Calculated properties

compound & symmetry & system & theory & remark & result \\
\hline
Sc3As2S & Immm & (010) surface, 10.7 Å film & MS-PBEl & doubtful & density of states within about 0.2 eV of the Fermi level 0.245 states/eV per atom \\
Nb(111) & Fd3̄m, cubic & 11.0 Å thick & WC & - & density of states within about 0.2 eV of the Fermi level 0.882 states/eV per atom \\
Al1 Zn3 & P4/mmm, tetragonal & - & mBEEF & - & density of states within about 0.2 eV of the Fermi level 0.298 states/eV per atom \\
Cu1 In1 Pt2(100) & I4/mmm, tetragonal & 8.1 Å thick & HSE12s & - & density of states within about 0.2 eV of the Fermi level 0.302 states/eV per atom \\
Cs1 Mo1 O6 Te1 & P312, trigonal & - & DFT-HSE06 & - & density of states within about 0.2 eV of the Fermi level 0.158 states/eV per atom \\
Ca1 Co1 P2 Rh1(100) & I4̄m2, tetragonal & 5.8 Å thick & DFT-r2SCAN & - & density of states within about 0.2 eV of the Fermi level 0.484 states/eV per atom; largest spin moment on one atom 0.099 μB \\
Cu3 Sn1(112̄0) & P6₃/mmc, hexagonal & 13.7 Å thick & DFT-HSE06 & - & density of states within about 0.2 eV of the Fermi level 0.258 states/eV per atom \\
Ag4Cu & Cmcm & (100) surface, 5.9 Å film & DFT-PBEsol & - & density of states within about 0.2 eV of the Fermi level 0.314 states/eV per atom \\
Fe2 Lu1 Si2(100) & I4/mmm, tetragonal & 5.8 Å thick & HSE12s & - & density of states within about 0.2 eV of the Fermi level 0.303 states/eV per atom; spin polarisation near the Fermi level 9.68 %; largest spin moment on one atom 3.023 μB \\
Cu1 In1 Pd2(100) & I4/mmm, tetragonal & 4.1 Å thick & DFT-PBEsol & doubtful & density of states within about 0.2 eV of the Fermi level 0.400 states/eV per atom \\
Co1 Ga1 Mn1 Rh1(110) & F4̄3m, cubic & 6.2 Å thick & DFT-HSE06 & - & density of states within about 0.2 eV of the Fermi level 0.254 states/eV per atom; spin polarisation near the Fermi level 1.31 %; largest spin moment on one atom 4.206 μB \\
Pd1 Ta1(101) & P4/mmm, tetragonal & 11.5 Å thick & DFT (LDA) & - & density of states within about 0.2 eV of the Fermi level 0.990 states/eV per atom \\